Computed values

PBE gives the (111) surface of L12 LaSn3 (Pm-3m) (5.6 Å film) a work function of 3.70 eV.
r²SCAN gives a (100)-oriented surface of Hf2Al3 (Fdd2) (7.1 Å film) a work function of 3.97 eV.
r²SCAN+rVV10 gives the (100) surface of ε-Ag3Sn (Pmmn) (4.9 Å film) a work function of 4.49 eV.
LDA predicts that a two-dimensional structure of SbNbSe4 (P2/m) (3 layers) has a work function of 5.57 eV.
PBEsol predicts that a (100)-oriented surface of PtNiGeSi (Pmn21) (5.3 Å film) has a work function of 4.65 eV.
PBE gives a (100)-oriented surface of YRu2Si2 (I4/mmm) (8.3 Å film) a work function of 4.40 eV.
revPBE gives the (100) surface of WMoSi4 (C2/m) (15.6 Å film) a work function of 4.36 eV.
PBEsol predicts that a two-dimensional structure of Cu3SnO4 (remark: doubtful) has a work function of 4.80 eV.
MS2 predicts that a (0001)-oriented surface of 2H-Ag (9.5 Å film) (remark: doubtful: the k-mesh, or the interpolation on it, may be too coarse) has a work function of 4.51 eV. When Ag (Fm-3m) is measured, the work function is 4.3 eV (bulk).
PBEsol gives a (110)-oriented surface of NiCuSe2S2 (P2/m) (5.8 Å film) a work function of 5.09 eV.
PBE predicts that Sn substituting for Sb (site 1 of 2) in a sheet of Bi2Sb4Se3Te6 (12.5% Sn) has a work function of 4.91 eV.
LDA gives the (110) surface of CoCuAl2 (P4/mmm) (10.2 Å film) (remark: doubtful) a work function of 4.78 eV.